Crystal & System & Theory & Remark & Stable charge with the Fermi level at the VBM of Si0.25Ge0.75 [e] & Stable charge with the Fermi level at the CBM of Si0.25Ge0.75 [e] \\
\hline
a Ge dangling bond (backed by two Ge and one Si) with B in place of the Ge near the interface of SiO2 on relaxed Si0.25Ge0.75(001) & 0.5 Å into the Si0.25Ge0.75 from interface 2 & HSE06 hybrid DFT & one site in one model; shallow levels aren't counted & 0.00 & -1 \\